First-principles data

Crystal, Case, Functional, Remark, ΔE_rxn (species adsorbed separately) [eV]
the reaction Ru(acac)2(CO)* → Ru(acac)(CO)* + acac* on Ru(10-15), acac: acetylacetonate, rev-vdW-DF2, this method puts whole depositions too far uphill, -0.91
bond scission of adsorbed CH₃C(O)O that gives CH₃CO* and O* on iridium (111), -, RPBE//rev-vdW-DF2, not checked against measurements, 0.57